Simulation summary

formula	case	method	remark	impurity segregation energy with respect to the substitutional position in bulk Rh (negative = attractive) [eV]
Pd at the Σ5 (210)[001] symmetric tilt grain boundary in fcc Rh	substituting on the most open Rh site, one solute atom per 0.81 nm²	r2SCAN meta-GGA	this method missed its lab check	-0.42